Task: estimate the r2SCAN shifted to the HSE06 gap result for GdHS in No. 187.
Answer: static index of refraction (electronic only) 2.63, high-frequency dielectric constant 6.91, refractive index n (λ = 589 nm) 2.79, long-wavelength Δn 0.025, birefringence value (Δn) at λ = 589 nm 0.045 and E_onset (direct absorption, α = 1/μm) 3.20 eV

Task: estimate the r2SCAN shifted to the HSE06 gap result for NpO8P2Ra in No. 15.
Answer: static index of refraction (electronic only) 1.78, high-frequency dielectric constant 3.15, refractive index n (λ = 589 nm) 1.80, long-wavelength Δn 0.036, birefringence value (Δn) at λ = 589 nm 0.040 and νd 51

Q: What does r2SCAN+rVV10 shifted to the HSE06 gap give for Cs2N2Tb6Te7 in No. 12?
A: The static index of refraction (electronic only) is 2.59, the high-frequency dielectric constant is 6.69, the refractive index n (λ = 589 nm) is 2.83, the long-wavelength Δn is 0.157, the birefringence value (Δn) at λ = 589 nm is 0.192 and the E_onset (direct absorption, α = 1/μm) is 1.77 eV.

Task: estimate the r2SCAN shifted to the HSE06 gap + SOC result for AtLa3O7 in No. 63.
Answer: static index of refraction (electronic only) 2.26, high-frequency dielectric constant 5.11, refractive index n (λ = 589 nm) 2.53, long-wavelength Δn 0.021, birefringence value (Δn) at λ = 589 nm 0.211 and E_onset (direct absorption, α = 1/μm) 2.27 eV

Task: estimate the r2SCAN shifted to the HSE06 gap result for Mo2O8PmRb in No. 164.
Answer: static index of refraction (electronic only) 1.77, high-frequency dielectric constant 3.14, refractive index n (λ = 589 nm) 1.81, long-wavelength Δn 0.044, birefringence value (Δn) at λ = 589 nm 0.046 and νd 30

Task: estimate the r2SCAN shifted to the HSE06 gap result for K2SrOsO6 in I4/m.
Answer: static index of refraction (electronic only) 2.24, high-frequency dielectric constant 5.03, refractive index n (λ = 589 nm) 2.49, long-wavelength Δn 0.008, birefringence value (Δn) at λ = 589 nm 0.013 and E_onset (direct absorption, α = 1/μm) 2.63 eV

Task: estimate the r2SCAN shifted to the HSE06 gap result for Na3Np2S6Ti in No. 12.
Answer: static index of refraction (electronic only) 2.89, high-frequency dielectric constant 8.33, long-wavelength Δn 1.262, birefringence value (Δn) at λ = 589 nm 1.472, E_onset (direct absorption, α = 1/μm) 1.21 eV and calculated absorption onset relative to the band gap 0.29 eV

Task: estimate the r2SCAN shifted to the HSE06 gap result for FKS2Zr in No. 11.
Answer: static index of refraction (electronic only) 2.18, high-frequency dielectric constant 4.77, refractive index n (λ = 589 nm) 2.36, long-wavelength Δn 0.456, birefringence value (Δn) at λ = 589 nm 0.661 and E_onset (direct absorption, α = 1/μm) 2.84 eV

Q: What does r2SCAN+U shifted to the HSE06 gap give for BaF9Ni2Rb3 in No. 164?
A: The static index of refraction (electronic only) is 1.50, the high-frequency dielectric constant is 2.26, the refractive index n (λ = 589 nm) is 1.51, the long-wavelength Δn is 0.013, the birefringence value (Δn) at λ = 589 nm is 0.014 and the νd is 77.

Task: estimate the r2SCAN+rVV10 shifted to the HSE06 gap result for MgB4O5(OH)4·7H2O in P-1.
Answer: static index of refraction (electronic only) 1.48, high-frequency dielectric constant 2.18, refractive index n (λ = 589 nm) 1.49, long-wavelength Δn 0.036, birefringence value (Δn) at λ = 589 nm 0.036 and νd 91
Measurements on MgB4O5(OH)4·7H2O (P-1) find a refractive index of 1.485 (hungchaoite, at 589 nm, single value for anisotropic crystal).

Task: estimate the r2SCAN shifted to the HSE06 gap result for CaZnO2 in Pnma.
Answer: static index of refraction (electronic only) 1.93, high-frequency dielectric constant 3.72, refractive index n (λ = 589 nm) 1.97, long-wavelength Δn 0.014, birefringence value (Δn) at λ = 589 nm 0.013 and νd 32

Q: What does r2SCAN+rVV10 shifted to the HSE06 gap give for C8H16CuIN4S2 in No. 15?
A: The static index of refraction (electronic only) is 1.80, the high-frequency dielectric constant is 3.24, the refractive index n (λ = 589 nm) is 1.84, the long-wavelength Δn is 0.246, the birefringence value (Δn) at λ = 589 nm is 0.278 and the νd is 27.